Computed values

amorphous SiO$_2$ with 4.1 OH/nm², band of the bend of OH bonded to Si (mixed with the Si-O stretch of OH bonded to Si; motion of the slab's own bonds; the 2nd highest in wavenumber of 4 such; one mode per cell) at the reacting site before the step O-H* + SiMe2(NMe2)2 → O-SiMe(NMe2)2* + CH4, 1.5 nm² cell | rev-vdW-DF2 (remark: such values missed their lab check in r2SCAN+rVV10; one small patch, and a learned potential made the glass) | harmonic frequency: 1039 cm-1
Si, complex formed by a nitrogen interstitial defect and an oxygen interstitial defect, charge +1, Cs symmetry, local vibrational mode: the highest of 6 | HSE06 at r²SCAN's lattice | harmonic mode frequency ω (64-site supercell, Brillouin zone sampled at one point): 1022 cm-1